Simulation summary

β-Ga2O3(010) slab in vacuum (10 cation layers, bulk space group C2/m), indexed with a = 12.2 Å, b = 3.0 Å, c = 5.8 Å, 3 × (O → NH) per 69 Å² on each surface | LDA on r2SCAN+rVV10 geometries (remark: not checked against measurements) | surface energy (mean of both faces, relative to the crystal and free NH3 and H2O at 0 K) 1.86 J/m2 | energy relative to the bulk β (C2/m) phase and free NH3 and H2O at 0 K 401.2 meV per cation | energy change from the bare film (per O replaced by NH, taking up NH3 and giving off H2O, negative if favorable) 0.347 eV
amorphous indium-gallium oxide (1:1 In:Ga), In atom (neighbours O at 2.08, 2.08, 2.10, 2.10 and 2.19 Å; nearest metal Ga at 2.93 Å; 4.74 Å from the defect) at an O vacancy (charge +1; the missing O was bonded to 1 In and 2 Ga; nearest metals Ga at 1.7 Å, In at 1.9 Å, Ga at 2.6 Å, Ga at 3.3 Å and In at 3.4 Å) | HSE06 on r2SCAN geometries (remark: not checked against measurements; a learned potential made the glass; this method's Ga and In couplings were 30 to 70% too small in two measured radicals; the isotropic part lacks core polarization; this form is never the stable one in HSE06) | isotropic ¹¹⁵In hyperfine coupling 42.3 MHz | principal ¹¹⁵In hyperfine value (smallest in size) 39.6 MHz | principal ¹¹⁵In hyperfine value (middle in size) 39.9 MHz | principal ¹¹⁵In hyperfine value (largest in size) 47.3 MHz
pair of neutral Cr and Br atoms in vacuum, ΔE = E_pair − ΣE_atom, lowest electronic state identified | scalar-relativistic Hartree-Fock (remark: not checked against measurements) | interaction energy (1.2 Å apart) 52.14 eV | interaction energy (1.3 Å apart) 34.83 eV | interaction energy (1.4 Å apart) 22.95 eV | interaction energy (1.5 Å apart) 14.73 eV | interaction energy (1.6 Å apart) 9.024 eV | interaction energy (1.8 Å apart) 2.331 eV
beta-silicon nitride, complex formed by C at the N position and B at the Si position, charge +1, spin 1/2, on the N site with 3 Si at a mean 1.73 Å, about C1 symmetry, nucleus: Si with 4 N at 1.70 to 1.90 Å, 2.71 Å from the atom with the most spin | DD-PBE0 on HSE06 geometries (remark: the isotropic part lacks core polarization) | isotropic ²⁹Si hyperfine coupling a -10.9 MHz | axial ²⁹Si hyperfine coupling b (A∥ = a + 2b) -0.67 MHz
a-HfO2 substrate with 6.7 OH per nm² after the Ru(DMBD)(CO)3 precursor has reacted to give surface-bound Ru(DMBD)(CO)2 and free CO, H2 adsorbed, 1.19 nm² supercell | transition-state theory on ωB97M-V//r2SCAN+rVV10 (remark: not checked against measurements; one patch of a glass that a learned potential made; the precursor's own reaction is doubtful) | log10 of the rate constant of molecular desorption in s⁻¹ (150 °C) 12.9 | log10 of the rate constant of molecular desorption in s⁻¹ (250 °C) 12.9 | log10 of the rate constant of molecular desorption in s⁻¹ (350 °C) 12.9 | log10 of the rate constant of molecular desorption in s⁻¹ (450 °C) 12.9
In-Ga-Zn oxide (amorphous, 3:1:1 metal atomic ratio), In atom (neighbours O at 2.13, 2.16, 2.24, 2.26 and 2.28 Å; H at 1.84 Å; nearest metal Ga at 3.01 Å; 1.84 Å from the defect) at an O vacancy holding one H (charge 0; as H on metal; the missing O was bonded to 3 In; nearest metals In at 2.0 Å, In at 2.1 Å, In at 2.1 Å, Ga at 3.5 Å and In at 3.8 Å) | HSE06 on r2SCAN geometries (remark: not checked against measurements; a learned potential made the glass; it may ionize in a larger cell; this method's Ga and In couplings were 30 to 70% too small in two measured radicals; the isotropic part lacks core polarization; this form is never the stable one in HSE06) | isotropic ¹¹⁵In hyperfine coupling 148 MHz | principal ¹¹⁵In hyperfine value (smallest in size) 137 MHz | principal ¹¹⁵In hyperfine value (middle in size) 138 MHz | principal ¹¹⁵In hyperfine value (largest in size) 168 MHz
PdAl (P213), (110) surface, outer planes as cut: Pd/AlPd/Al/Al at depths of 0.0/0.7/1.4/1.8 Å | optB88-vdW//rev-vdW-DF2 (remark: not checked against measurements) | surface energy 1.79 J/m2
dried amorphous SiO2, with strained, exposed Si and 1.4 free OH per nm², C atom (bonded to 3 H and Si; C-Si 1.84 Å) of intact adsorbed SiMe2(NMe2)2, coverage 0.69 per nm² | r2SCAN+rVV10 (remark: one small patch, and a learned potential made the glass; the surface is metastable, as it has a lower form) | bond length C-H 1.09 Å | height above the adsorbate-free surface's top heavy atom -0.3 Å